crystal	case	functional	remark	Bader charge of the reacting Cu atom at the transition state [e]	Bader charge of the reacting C atom at the transition state [e]	Bader charge of the reacting H atom at the transition state [e]
Cu(111) (clean surface)	reaction Hf(NMe2)4 → C8H23HfN4* + H* (by C-H scission; Hf(NMe2)4 = tetrakis(dimethylamido)hafnium) at a full inhibitor layer of HCOOH (bound by HCOOH → CHO2* + ½ H2; 6.7 per nm²), less one molecule per cell,, lateral cell area: 1.48 nm²	r2SCAN+rVV10	an unconfirmed saddle; the inhibitors move aside, over an unknown barrier	0.06	0.48	-0.13